DD-RSH-CAM run on cristobalite-like germanium(IV) selenide in I-42d, Si interstitial (remark: this charge state isn't settled) finished: shortest Si–Se separation, defect charge -4 = 2.28 Å
DD-RSH-CAM run on monoclinic diarsenic triselenide, Si interstitial finished: shortest Si–Se separation, defect charge +2 = 2.28 Å, shortest Si–Se separation, defect charge 0 = 2.29 Å
DD-RSH-CAM run on 2H-tungsten(IV) selenide, Si interstitial finished: shortest Si–Se separation, defect charge +2 = 2.55 Å, shortest Si–Se separation, defect charge 0 = 2.10 Å, shortest Si–Se separation, defect charge -1 = 2.10 Å, shortest Si–Se separation, defect charge -2 = 2.09 Å